Computed values

compound  system  theory  remark  migration barrier in the easiest direction minus the bulk's [eV]  migration barrier in the easiest direction minus the bulk's, plus the segregation energy [eV]
diffusion of the pair of substitutional S and a vacancy on Ti sites along the (011) twin boundary in C54 TiSi2  with a the shortest axis and c the longest  r2SCAN  not checked against measurements; a path might leave an antisite behind; the defect's lowest form includes an antisite, and might come apart  0.10  -0.84
diffusion of the B interstitial or interstitialcy along the Σ19 (331)[1-10] symmetric tilt grain boundary in diamond-cubic Si  charge 0  DD-PBE0  not checked against measurements; its electronic state is unsure; a filled level lies in the conduction band, so the defect's own charge may not be the cell's  0.69  -0.24
diffusion of the Ni self-interstitial along the coincidence interface of Si-terminated NiSi2(111) with O-terminated α-quartz SiO2(0001)  matched at 7:4 surface cells, rotated by 19.1°, SiO2 strained by 2.4% and 2.4%  PBEsol  the same calculation in r2SCAN missed its lab check; an idealized interface; a path might leave an antisite behind  0.14  -1.25